Computed values

Cs2PdSe8 (space group I4_1/acd) by optB88-vdW -> cell volume per atom 33.4 Å^3/atom